| Crystal | Case | Method | Remark | Result |
|---|---|---|---|---|
| the reaction Ru(acac)2(CO)2* + O* → Ru(acac)2(CO)* + CO2* on Ru(0001) precovered with 5.0 O per nm² | 1.59 nm² cell, acac: acetylacetonate | rev-vdW-DF2 | the barrier may be too low, as DFT didn't follow the whole path; DFT didn't follow the whole path | d_TS(Ru-C), breaking bond 2.11 angstrom; d(C–O) at the transition state for the incipient bond 1.87 angstrom; TS imaginary mode frequency with a frozen slab (absolute value) 399 1/cm; net charge on the adsorbate at the saddle point (Bader partitioning) -1.25 e; ZPE difference between transition state and initial state -0.03 eV |
| reaction Ru(acac)2(CO)2* → Ru(acac)2(CO)* + CO* on Al/Ru-terminated RuAl(110) | acac: acetylacetonate | rev-vdW-DF2 | - | d_TS(Ru-C), breaking bond 2.77 angstrom; TS imaginary mode frequency with a frozen slab (absolute value) 63 1/cm; net charge on the adsorbate at the saddle point (Bader partitioning) -1.72 e; ZPE difference between transition state and initial state 0.05 eV |